Calculated properties

Experimentally, HfO2 (hafnia) has a formation enthalpy of -1113 kJ/mol (298.15 K). PBEsol predicts that c-hafnium dioxide has an E<sub>form</sub> of -3.6 eV per atom. Measurements on Sr2MgSi2O7 (P-421m) find a formation enthalpy of -921.74 kcal/mol, or -3.3309 eV/atom (298 K). r2SCAN gives Sr-åkermanite (Sr2MgSi2O7) (P-421m) an E<sub>form</sub> of -3.3 eV per atom. revPBE gives ordered CuAl<sub>0.5</sub>Ga<sub>0.5</sub>O<sub>2</sub> (P312, #149) (remark: doubtful: it includes the strain energy of another functional's geometry) an E<sub>form</sub> of -1.5 eV per atom. PBE gives a two-dimensional crystal of ordered Hf<sub>0.5</sub>Zr<sub>0.5</sub>Si<sub>0.5</sub>Ge<sub>0.5</sub>Te<sub>4</sub> an E<sub>form</sub> of -0.5 eV per atom. PBEsol gives ordered Sc<sub>0.5</sub>In<sub>0.5</sub>N (C2/m, #12) an E<sub>form</sub> of -1.0 eV per atom. PET-OMat-S (machine-learned potential) gives BaFe<sub>2</sub>Te<sub>3</sub> (Cmcm, #63) an E<sub>form</sub> of -0.5 eV per atom. vdW-DF predicts that WHfV2O8 (Cmmm) (spins ferromagnetic) (remark: doubtful: it includes the strain energy of another functional's geometry) has an E<sub>form</sub> of -2.7 eV per atom. PBE predicts that tungsten trisulphide (WS<sub>3</sub>) (P6/mmm, #191) has an E<sub>form</sub> of -0.1 eV per atom.